First-principles data

BAs (F-43m) with Ge on 6.25% of the B sites (2.3×10²¹ cm⁻³), periodic array of neutral dopants, at the undoped r2SCAN lattice; r2SCAN meta-GGA (remark: the same calculation in HSE06 missed its lab check); spin–orbit coupling (SOC) correction to the optical mass for rigid-band filling of the pure host to the same electron density: 0.0 %